compound; symmetry; system; functional; remark; result
rhombohedral perovskite AlBiO3; -; substitutional Au impurity at the Al site (Au_Al), substituted fraction x = 1/8; r2SCAN; -; "total magnetic moment per cell 2 Bohr magnetons; maximum atom-resolved spin moment 0.920 Bohr magnetons"
O3W; P212121, No. 19; substitutional S impurity at the O site (S_O) (site 3 of 3), substituted fraction x = 1/24; MS0; doubtful: it includes the strain energy of another functional's geometry; substitution energy E_sub 3.71 eV
ordered Mg0.4Cd0.6S0.2Se0.8; Imm2, No. 44; -; r2SCAN; -; "a 4.250 Å; lattice parameter b 21.21 Å; unit-cell parameter c 6.008 Å"
As2Ga4NP; Amm2, No. 38; substitutional Te impurity at the As site (Te_As), substituted fraction x = 1/8; r2SCAN; -; substitution energy E_sub 0.42 eV
Cd3K3Na3Pb2S12Sn; C2, No. 5; -; PBEsol; doubtful: it relaxed to a cell whose proportions differ from the given one's by over 8%; "hole eff. mass (directional harmonic avg.) 0.867 mₑ; 50th-percentile optical transition energy 5.057 eV; alloy formation enthalpy from the I-4 parent compounds KNaCdSnS4 and KNaCdPbS4 0.142 meV atom⁻¹"
FeIn2S4; I-42m; (101) surface, 4.9 Å film; r2SCAN; doubtful: it includes the strain energy of another functional's geometry; surface energy σ 0.42 J/m2
C4TaW2Zr; P-1, No. 2; -; PET-OMAD-S (machine-learned potential); -; mean atomic volume 10.9 Å³/atom
PRuS; P21/c, No. 14; -; HSE06; -; shortest interatomic distance 2.206 Å